O_i point defect near the interface of a-HfO₂ on a-In₂O₃, 2.5 Å from interface 1 in a-HfO₂, coordinated by 2 Hf and 1 O in the +2 charge state and by 3 Hf in the -2 charge state | r²SCAN (remark: one site in one model; shallow levels aren't counted; includes a wider rearrangement of the stack; the defect moves or rebonds away from this site; its depth differs with its charge) | stable charge state at the VBM of amorphous In₂O₃: 2 e | stable charge state at the CBM of amorphous In₂O₃: -2 e